CeIr2Al [R-3m] by r²SCAN => crystal density 13.00 g cm⁻³, cohesion energy 6.41 eV/atom, electronic DOS g(EF) 0.755 per eV per atom
HfSiO4 [I41/amd] by r²SCAN+rVV10 => crystal density 6.99 g cm⁻³, energy relative to competing phases -50 meV atom⁻¹, cohesion energy 7.33 eV/atom; vs expt.: density = 6.97 g/cm³ (hafnon (zircon type))